Hg2Pb3S4Se in I-4m2, fixed Cd3Hg2S4Se cell | v2-sregTM | hole mass (harmonic mean over directions) 0.706 m_e
BaK2MnO8V2 in P-3m1, -1% isotropic strain within the (11-20) plane | r²SCAN (remark: doubtful) | hole mass (harmonic mean over directions) 8.626 m_e
Ag2HfS2Se in C2/m, uniaxially strained by +1% along [010] | PBEsol | hole mass (harmonic mean over directions) 0.573 m_e | energy relative to the unstrained cell 0.381 meV/atom | uniaxial stress, positive in tension 0.594 GPa
LuBiAl2O6 in P4/mmm | r²SCAN (remark: doubtful) | hole mass (harmonic mean over directions) 1.020 m_e